First-principles data

formula; symmetry; system; theory; remark; result
V2TaSiC4; P3m1, #156; under biaxial strain of +2% in the (10-10) plane; HSE06 hybrid DFT; -; "N(E) within ~0.2 eV of E_F 0.426 states/eV per atom; strain-induced change in total energy 11.35 meV atom⁻¹; half-trace of the in-plane stress tensor (compression negative) 7.672 GPa"
In3Zn2Sn; P4/mmm; -; SOGGA; -; N(E) within ~0.2 eV of E_F 0.431 states/eV per atom
La2Pt4ZnAg3; C222; +2% biaxial strain in the (100) plane; rev-vdW-DF2; -; N(E) within ~0.2 eV of E_F 0.365 states/eV per atom
LaZnSi; I-4m2; -; HSE06 hybrid DFT; -; N(E) within ~0.2 eV of E_F 0.486 states/eV per atom
Al4ZnTi5; P4/mmm, #123; -; r2SCAN meta-GGA; -; N(E) within ~0.2 eV of E_F 0.861 states/eV per atom
silver indium selenide; R-3m, #166; +1.5% strain along the [1-100] axis, no transverse cell relaxation; r2SCAN meta-GGA; -; "N(E) within ~0.2 eV of E_F 0.205 states/eV per atom; average band velocity magnitude at E_F 3.379 10⁵ m/s; strain-induced change in total energy 1.680 meV atom⁻¹; uniaxial stress (+ tensile, − compressive) 1.538 GPa"
Ti3Te2; I4/mmm, #139; constrained to the Hf3Te2 lattice; HSE06+D3(BJ); -; N(E) within ~0.2 eV of E_F 0.578 states/eV per atom
W3Nb; Ama2; -; DFT (PBEsol); doubtful; N(E) within ~0.2 eV of E_F 0.672 states/eV per atom